With r2SCAN+rVV10, we obtain for NaSbI4 in C2/m a layer ionisation energy of 6.49 eV, a layer electron affinity of 4.46 eV, a layer thickness between outermost nuclei of 3.60 Å, a layer strain when freed of 0.0 %, a layer spacing in the crystal of 6.90 Å and a shortest contact between layers of 4.20 Å. Calculations on Li₃PoO₃(OH) in P2₁/m with r2SCAN+rVV10 yield a layer ionisation energy of 4.96 eV, a layer electron affinity of 0.74 eV, a layer thickness between outermost nuclei of 5.31 Å, a layer spacing in the crystal of 5.74 Å and a shortest contact between layers of 2.10 Å. Calculations on Y₂MoTe₃O₁₂ in Pnma with r2SCAN+rVV10 yield a layer ionisation energy of 7.04 eV, a layer electron affinity of 3.37 eV, a layer thickness between outermost nuclei of 9.56 Å, a layer spacing in the crystal of 8.68 Å and a shortest contact between layers of 2.86 Å. With r2SCAN+rVV10, we obtain for chromium antimony trisulfide (CrSbS₃) in P2₁/m a layer ionisation energy of 5.54 eV, a layer electron affinity of 4.80 eV, a layer net moment of 3 μB per formula unit, a layer thickness between outermost nuclei of 6.09 Å, a layer strain when freed of 0.0 % and a layer spacing in the crystal of 9.01 Å. With r2SCAN+rVV10, we obtain for BiInSeS₂ in P2₁/m a layer ionisation energy of 5.89 eV, a layer electron affinity of 4.19 eV, a layer thickness between outermost nuclei of 5.90 Å, a layer spacing in the crystal of 6.36 Å and a shortest contact between layers of 3.15 Å. With r2SCAN+rVV10, we obtain for KLiPbS₂ in C2/m a layer ionisation energy of 4.75 eV, a layer electron affinity of 2.13 eV, a layer thickness between outermost nuclei of 5.89 Å, a layer spacing in the crystal of 7.33 Å and a shortest contact between layers of 3.51 Å. Calculations on BaPbI₄ in C2/m with r2SCAN+rVV10 yield a layer ionisation energy of 6.82 eV, a layer electron affinity of 3.55 eV, a layer thickness between outermost nuclei of 3.76 Å, a layer spacing in the crystal of 6.93 Å and a shortest contact between layers of 4.19 Å. With r2SCAN+U+rVV10, we obtain for MnSn₂I₆ in P-31m a layer ionisation energy of 5.90 eV, a layer electron affinity of 3.39 eV, a layer thickness between outermost nuclei of 3.53 Å, a layer strain when freed of 0.0 %, a layer spacing in the crystal of 6.95 Å and a shortest contact between layers of 4.16 Å. Calculations on TaMoS₄ in Cmm2 with r2SCAN+rVV10 yield a layer ionisation energy of 6.24 eV, a layer electron affinity of 6.00 eV, a layer thickness between outermost nuclei of 3.12 Å, a layer spacing in the crystal of 6.18 Å and a shortest contact between layers of 3.46 Å. With r2SCAN+rVV10, we obtain for RhSbS3 in P21/m a layer ionisation energy of 5.22 eV, a layer electron affinity of 4.78 eV, a layer thickness between outermost nuclei of 6.11 Å, a layer strain when freed of 0.0 %, a layer spacing in the crystal of 8.96 Å and a shortest contact between layers of 3.69 Å. Calculations on BaZnSn2F8 in P-1 with r2SCAN+rVV10 yield a layer ionisation energy of 6.64 eV, a layer electron affinity of 1.62 eV, a layer thickness between outermost nuclei of 4.86 Å, a layer spacing in the crystal of 6.03 Å and a shortest contact between layers of 2.55 Å. With r2SCAN+rVV10, we obtain for CeSe₂I₂ in C2/m a layer ionisation energy of 6.16 eV, a layer electron affinity of 5.39 eV, a layer thickness between outermost nuclei of 4.37 Å, a layer spacing in the crystal of 7.10 Å and a shortest contact between layers of 4.03 Å. With r2SCAN+rVV10, we obtain for Li₂TeBr₆ in P-31m a layer ionisation energy of 7.20 eV, a layer electron affinity of 4.33 eV, a layer thickness between outermost nuclei of 3.10 Å, a layer strain when freed of 0.2 %, a layer spacing in the crystal of 6.29 Å and a shortest contact between layers of 3.90 Å. Calculations on BiInSn₂Se₅ in Cmc2₁ with r2SCAN+rVV10 yield a layer ionisation energy of 5.39 eV, a layer electron affinity of 3.90 eV, a layer thickness between outermost nuclei of 12.88 Å, a layer spacing in the crystal of 9.23 Å and a shortest contact between layers of 3.43 Å. With r2SCAN+rVV10, we obtain for LuHI2 in P63/mmc a layer ionisation energy of 6.14 eV, a layer electron affinity of 2.36 eV, a layer thickness between outermost nuclei of 4.16 Å, a layer strain when freed of 0.0 %, a layer spacing in the crystal of 7.69 Å and a shortest contact between layers of 4.19 Å. With r2SCAN+rVV10, we obtain for Ac₂CdBr₈ in C2/m a layer ionisation energy of 7.32 eV, a layer electron affinity of 3.51 eV, a layer thickness between outermost nuclei of 4.51 Å, a layer spacing in the crystal of 6.49 Å and a shortest contact between layers of 3.76 Å. Calculations on BiInS₃ in Ama2 with r2SCAN+rVV10 yield a layer ionisation energy of 6.50 eV, a layer electron affinity of 4.64 eV, a layer thickness between outermost nuclei of 6.68 Å, a layer spacing in the crystal of 9.63 Å and a shortest contact between layers of 3.54 Å. With r2SCAN+rVV10, we obtain for ScSb₃Te₆ in R-3m a layer ionisation energy of 5.30 eV, a layer electron affinity of 4.44 eV, a layer thickness between outermost nuclei of 7.52 Å, a layer strain when freed of -0.3 %, a layer spacing in the crystal of 10.39 Å and a shortest contact between layers of 4.00 Å. Calculations on Cu2WSe4 in P-42m with r2SCAN+rVV10 yield a layer ionisation energy of 5.40 eV, a layer electron affinity of 3.95 eV, a layer thickness between outermost nuclei of 2.82 Å, a layer strain when freed of 0.0 %, a layer spacing in the crystal of 5.51 Å and a shortest contact between layers of 3.80 Å. Calculations on platinum dioxide (PtO₂) in R-3m with r2SCAN+rVV10 yield a layer ionisation energy of 7.29 eV, a layer electron affinity of 5.16 eV, a layer thickness between outermost nuclei of 1.89 Å, a layer strain when freed of 0.0 %, a layer spacing in the crystal of 4.83 Å and a shortest contact between layers of 2.95 Å. With r2SCAN+rVV10, we obtain for BeGaI3 in Ama2 a layer ionisation energy of 5.98 eV, a layer electron affinity of 2.76 eV, a layer thickness between outermost nuclei of 9.27 Å, a layer spacing in the crystal of 12.70 Å and a shortest contact between layers of 4.04 Å. Calculations on Cu₂WTe₄ in P-42m with r2SCAN+rVV10 yield a layer ionisation energy of 4.76 eV, a layer electron affinity of 3.97 eV, a layer thickness between outermost nuclei of 3.12 Å, a layer strain when freed of 0.2 %, a layer spacing in the crystal of 6.03 Å and a shortest contact between layers of 4.06 Å. With r2SCAN+rVV10, we obtain for Ga2HfBr6 in P-31m a layer ionisation energy of 6.17 eV, a layer electron affinity of 3.55 eV, a layer thickness between outermost nuclei of 3.04 Å, a layer strain when freed of 0.4 %, a layer spacing in the crystal of 6.21 Å and a shortest contact between layers of 3.82 Å.